Simulation summary

[PET-OMat-S (machine-learned potential)] Mg2Pd3Si (R-3m), Al_Si, 1 in 4: ΔE_sub = -0.04 eV
[r2SCAN meta-GGA] HfNbSn2S8 (P3m1), Te_S (site 7 of 8), 1 in 24 (remark: doubtful: it includes the strain energy of another functional's geometry): ΔE_sub = 1.00 eV